Calculated properties

r2SCANh gives FeNa<sub>2</sub>O<sub>4</sub> [Cmcm] an average volume per atom of 13.3 A^3/atom.